Within r2SCAN meta-GGA, As as a dilute alloying solute in Hf₅Al₂C₃ (No. 166) is found to have an E_sol(As_C) of 0.15 eV, a heat of solution of arsenic on the carbon sublattice at the solubility limit of 2.35 eV and a change in supercell volume on replacing one carbon atom with arsenic of 13.3 Å³.

δ-GaSe (P63mc) was studied in r2SCAN+rVV10, where its net spin moment equals 0.0 μ_B/atom.

Within r2SCAN meta-GGA, La₃Ru₂Sn₃ (No. 63) is found to have an atomic volume of 26 Å3/atom.

Ir3Ge7 (Im-3m) was studied in r2SCAN meta-GGA, where its shear modulus G equals 100 GPa and its modulus of elasticity equals 249 GPa.

Within r2SCAN meta-GGA, ScTa₂Al₄ (No. 139) is found to have a room-temperature resistivity of 20 μΩ-cm.

Within r2SCAN meta-GGA, La₈Zn₇GeC₈ (No. 8) is found to have a formation energy from the elements of -0.4 eV atom⁻¹.

The (10-14) surface of Sc2SbS (R-3m) was studied in r2SCAN meta-GGA (remark: on (10−14), N next to Sc, H to Sb and Sc), where its r²SCAN barrier height Eb for dissociative chemisorption of gaseous NH₃ equals 0.62 eV, its NH₃ dissociation barrier relative to the adsorbed molecule at the r2SCAN level equals 1.65 eV and its ETS(NH₃ dissociation, r²SCAN) equals 0.625 eV.

ordered Bi₂Te₁.₅S₁.₅ (No. 8) was studied in optB86b-vdW, where its formation energy from the elements equals -0.3 eV atom⁻¹.

Within r2SCAN meta-GGA, Zr2TiN3 (Immm) (slab: large) is found to have an E_ads(H) from r2SCAN of -0.212 eV.

Cu₁₆Zn₇CrSn₈S₃₂ (No. 5) was studied in r2SCAN meta-GGA, where its bulk modulus B equals 76 GPa.

a perovskite potassium magnesium trifluoride(110) slab (No. 221) was studied in r2SCAN meta-GGA, where its surface energy equals 0.9 J/m^2.

Within RPBE, an orthorhombic zinc silicon nitride(100) slab (No. 33) is found to have a H adsorption energy (RPBE) of -0.75 eV.

The (21-31) surface of Zr3Ti2Al3 (P63/mcm) was studied in r2SCAN meta-GGA, where its surface energy equals 1.9 J/m^2.

Within r2SCAN+U, the (42-3) surface of Ca3Ni4V(SO4)8 (C2/m) is found to have a surface energy of 0.7 J/m^2.

a Fe₂Cu₂Ga(01-15) slab (No. 166) (slab: large) was studied in RPBE, where its O adsorption energy (RPBE) equals -0.371 eV.

Ga as a dilute alloying solute in Ru₇B₃ (No. 186) was studied in r2SCAN meta-GGA, where its dilute heat of solution of Ga equals -0.18 eV, its enthalpy of solution of Ga at saturation equals 0.54 eV and its misfit volume of Ga equals -0.1 Å³.

SrPtSi2 (Cmcm) was studied in r2SCAN+rVV10, where its bulk modulus B equals 102 GPa.

Tl3YS3 (P21/m) was studied in HSE06 hybrid DFT, where its atomic volume equals 30 Å3/atom.

Within r2SCAN meta-GGA, Ag₂CdSiSe₂S₂ (No. 7) is found to have an atomic volume of 24 Å3/atom.

Within DD-r2SCANH, erbium oxide fluoride (No. 166) (remark: 4f levels left out) is found to have a calculated band gap of 8.4 eV.

Within HSE06 hybrid DFT, thallous pyrophosphate (No. 164) is found to have a calculated band gap of 3.5 eV.

Within r2SCANh, Mg40Zn7GeN32 (Imm2) is found to have a net spin moment of 0.0 μ_B/atom.

titania-II was studied in HSE06 hybrid DFT, where its calculated minimum vertical gap between the valence and conduction bands equals 4.30 eV, its calculated density equals 4.37 g cm⁻³ and its energy relative to competing phases equals 29 meV/atom. In the lab, it shows a density of 4.329 g/cm³ (TiO2 II (α-PbO2 type)). In the lab, TiO2 (anatase, I41/amd) shows a smallest direct gap of 3.5 eV.

a Cr₃MnAl₂(001) slab (No. 99) was studied in r2SCAN meta-GGA (remark: on the Cr side of (001), next to Cr), where its H₂ dissociation barrier relative to the adsorbed molecule at the r2SCAN level equals 0.13 eV, its r²SCAN barrier height Eb for dissociative chemisorption of gaseous H₂ equals 0.035 eV and its ETS(H₂ dissociation, r²SCAN) equals 0.03 eV.

Within r2SCAN meta-GGA, GdO (Fm-3m) is found to have a formation energy from the elements of -3.0 eV atom⁻¹.

Within r2SCAN meta-GGA, NdCoAsH (No. 129) is found to have a calculated density of 7.61 g cm⁻³, an energy relative to competing phases of 72 meV/atom and a total DOS at the Fermi energy of 0.46 per eV per atom.

Within the study of adsorption in HSE06 (starting from r2SCAN+rVV10's structures), a chalcopyrite cadmium tin diphosphide(110) slab (slab: large) is found to have a CO adsorption energy (HSE06) of -0.55 eV.

Within r2SCAN+rVV10, ScSnTe₃ (No. 11) is found to have a formation energy from the elements of -0.8 eV atom⁻¹.

Within r2SCAN meta-GGA, PtGa₁₅Sn₈O₃₂ (No. 1) is found to have a calculated band gap of 0.9 eV.

Within RPBE, a Hf₆N(2-1-11) slab (No. 162) is found to have a H adsorption energy (RPBE) of -1.065 eV.

Within r2SCAN meta-GGA, Rb4Mg3F10 (I4/mmm) is found to have a calculated density of 4.06 g cm⁻³ and a cohesive energy Ec of 4.46 eV atom⁻¹.

Within phonons at Γ and the response to a field (r2SCAN+rVV10), chalcopyrite copper gallium ditelluride (temperature: 300, carriers: holes, doping: 19) is found to have a static dielectric constant εs (AMSET input) of 13.3 and an effective POP energy of 25 meV.